Computed values

| compound | space group | case | method | remark | result |
|---|---|---|---|---|---|
| Mn3FePt5Ni7 | P2 | - | PBEsol | - | mean distance from Fe to its 12 nearest neighbours 2.571 Å; mean distance from Mn to its 12 nearest neighbours 2.608 Å |
| Ni₂Cu₅ | C2/m | (100) surface plane, 8.2 Å thick film | r²SCAN | - | work function 4.60 eV |
| Si₂CGe | R3m | (11-20) surface plane, 5.1 Å thick film | r²SCAN | - | work function 4.98 eV |
| CaSiGe | R3m | (11-20) surface plane, 7.8 Å thick film | PBEsol | - | surface energy 0.99 J/m2 |
| ZnSnBr6 | R3 | - | PBE+D3 | - | formation energy -0.93 eV/atom |
| SnBiSbSe₄ | R3m | 2D sheet, 2-layer slab | LDA | doubtful | ionization energy 5.40 eV |
| CoFe | Cmme | (010) surface plane, 4.0 Å thick film | PBE | - | mean distance to the nearest neighbour 2.386 Å; distance between the film's outermost nuclei 1.988 Å; shortest distance between two atoms 2.340 Å |
| ordered InSb₀.₂₅P₀.₇₅ | P-43m | neutral In vacancy, periodic cell with 32 atoms | B3LYP | - | theoretical widest gap near the Fermi level 0.581 eV; theoretical gap between filled and empty levels 0.000 eV |
| FeB-type TiSi | Pnma | (001) surface plane, 10.0 Å thick film | PBE | - | mean distance to the nearest neighbour 2.468 Å; distance between the film's outermost nuclei 9.192 Å; shortest distance between two atoms 2.381 Å |
| Al5As2Sb3 | I-4m2 | (100) surface, 8.5 Å film | PBE | - | ionization energy 4.88 eV |
| MgY₂Se₄ spinel | - | - | r²SCAN | - | theoretical widest gap near the Fermi level 1.832 eV; theoretical gap between filled and empty levels 1.832 eV |
| ZrSeTe | P3m1 | 2D sheet, 2-layer slab | r²SCAN | - | density of states within about 0.2 eV of the Fermi level 0.186 states/eV per atom |